Computed values

Compound; Space group; System; Functional; Result
Ga2GeTe; I-42d, no. 122; vacancy on the Ga sublattice; HSE06 hybrid DFT; "(1-/1+) transition level above the valence band 0.15 eV; (1-/1+) transition level below the conduction band 0.98 eV; (2-/1-) double acceptor level above the valence band 0.72 eV; (2-/1-) double acceptor level below the conduction band 0.41 eV; (3-/2-) triple acceptor level above the valence band 0.95 eV; (3-/2-) triple acceptor level below the conduction band 0.19 eV"
Ca4PdN2; Cmcm, no. 63; P substitutional on N; HSE06 hybrid DFT; "(0/1+) donor level above the valence band 0.23 eV; (0/1+) donor level below the conduction band 0.53 eV"